PBEsol run on Ca5Ir2Bi (Fmmm), neutral Ir vacancy, 32-atom cell, from the pure elements finished: defect formation energy = 0.78 eV
PBEsol run on orthorhombic Ga₄PtY(110) (Cmcm), 8.1 Å thin film finished: density of states within about 0.2 eV of the Fermi level = 0.475 states/eV per atom
PBEsol run on HfZrTiPtAu2Al3 (Pm) finished: energy of formation = -0.77 eV/atom
HSE06 run on Ti2Co3Ni4Al5 (P4mm), Li substituting for Ni (site 3 of 4), 12.5% Li finished: density of states within about 0.4 eV of the Fermi level = 0.352 states/eV per atom